First-principles data

When the reaction O-H* + Ru(EtCp)2 → O-Ru(EtCp)* + EtCpH (Ru(EtCp)2 = bis(ethylcyclopentadienyl)ruthenium) at a full inhibitor layer of bis(dimethylamino)dimethylsilane (bound by SiMe2(NMe2)2 + H* → SiC4H12N* + C2H7N; 2.1 per nm²), less one molecule per cell, on amorphous SiO$_2$ surface with an OH density of 4.1 nm⁻² (1.45 nm² surface unit cell, gas-phase pressure of 10 Pa) is calculated with transition-state theory on r²SCAN+rVV10 (remark: not checked against measurements; one patch of a glass that a learned potential made; the reference layer relaxed to a lower form; the slab has a lower form; with estimated vibrations), the lg(A/s⁻¹), desorption of the gaseous product, T = 250 °C is 20.5.